Computed values

Within vdW-DF3-opt1, Li<sub>2</sub>In [Cmcm, #63] is found to have a mean atomic volume of 18 Å^3/atom.